When the reaction O-H* + Hf(NMe2)4 → O-Hf(NMe2)3* + HNMe2 (Hf(NMe2)4 = tetrakis(dimethylamido)hafnium) at a full inhibitor layer of butanethiol (bound by BuSH + OH* → C4H9S* + H2O; 2.7 per nm²) on amorphous TiO₂ film surface with an areal OH density of 4.1/nm² (in-plane cell area 1.46 nm²) is calculated with r2SCAN+rVV10 (remark: not checked against measurements; a surface atom is drawn up, over an unknown barrier; one patch of a glass that a learned potential made), the reaction energy with the products still adsorbed, referenced to the separated reactants is -1.96 eV and the ΔE_rxn (separated reactants → separated products) is -1.05 eV.
When interstitial Re in diamond cubic Si (Fd-3m) (net spin 0 μB at charge +1 and 1 μB at charge 0) is calculated with DD-r2SCAN (remark: such barriers missed their lab check, and real ones can be far lower), the nonradiative electron capture barrier in the Marcus approximation, charge state +1 before capture is 1.95 eV.
When gaseous SeO(OH)⁻ (singlet, anion of: hydroxooxoselenium) is calculated with ωB97X-D3(BJ), the length of the shortest bond between central Se and ligand O is 1.686 angstrom, the max. central atom-ligand distance d(Se-O) is 1.878 angstrom and the O–Se–O angle is 104 deg.
We ran DFT-r2SCAN on a Zn atom (bonded to 4 O; 2.93 Å from the defect) at an O vacancy (charge 0; the missing O was bonded to 2 Ga and 1 Zn; nearest metals Ga at 1.6 Å, Ga at 1.6 Å, Zn at 2.9 Å, Zn at 3.4 Å and Zn at 3.4 Å) in amorphous oxide of Ga and Zn in the atomic ratio 1:2 (remark: such values missed their lab check; a learned potential made the glass; includes a lasting rearrangement of the glass) and found that its ⁶⁷Zn quadrupole coupling constant (C_Q) is 10.6 MHz and its EFG asymmetry parameter η is 0.48.
We ran RPBE//rev-vdW-DF2 on CH₃CC adsorbed on Ru(0001) already carrying 2.0 CN adsorbates per square nanometre (slab cell with a surface area of 1.02 nm²) (remark: the same calculation in rev-vdW-DF2 missed its lab check on clean surfaces) and found that its formation energy w.r.t. CH₄(g) + H₂(g) is 3.32 eV and its E_ads − E_ads(clean surface), positive if weaker is 0.08 eV.
When Rh1 Se2 (No. 62) (crystal structure from r²SCAN, cell edges b, c, a in order of increasing length) is calculated with r2SCAN+SOC (remark: it has a gap, or nearly one, in some functional, so may be no metal), the ρλ along the a axis at constant λ is 118 ×10⁻¹⁶ Ω m², the (ρ₀λ)_b, constant mean free path is 175 ×10⁻¹⁶ Ω m², the ρλ along the c axis at constant λ is 136 ×10⁻¹⁶ Ω m² and the ratio λ/⟨σ⟩ of mean free path to direction-averaged conductivity (constant λ) is 139 ×10⁻¹⁶ Ω m².
When the reaction H2O* → OH* + H* on Co/Si-terminated CoSi2(110) is calculated with RPBE//rev-vdW-DF2, the ETS − EIS, with the adsorbed reactant as initial state is 0.75 eV and the apparent activation barrier, referenced to the gas-phase reactant is 0.55 eV.
When V_O in Ga1 In1 O4 Zn1 (No. 160) (1×10²⁰ cm⁻³ neutral defects on Zn1In3-coordinated oxygen sites of the ordered structure) is calculated with HSE06 (partly with r2SCAN force constants) + T-matrix and Boltzmann transport (remark: the same calculation in r2SCAN missed its lab check; the real, disordered material conducts heat much less well; a lower structure may have been missed; this charge state may not be the stable one), the mean phonon-defect scattering rate τ⁻¹ at a frequency of 0.5 THz is 0.11 ns⁻¹, the mean phonon-defect scattering rate τ⁻¹ at a frequency of 1 THz is 2.8 ns⁻¹, the mean phonon-defect scattering rate τ⁻¹ at a frequency of 1.5 THz is 130 ns⁻¹, the mean phonon-defect scattering rate τ⁻¹ at a frequency of 2 THz is 80 ns⁻¹, the mean phonon-defect scattering rate τ⁻¹ at a frequency of 3 THz is 50 ns⁻¹ and the mean phonon-defect scattering rate τ⁻¹ at a frequency of 4 THz is 64 ns⁻¹.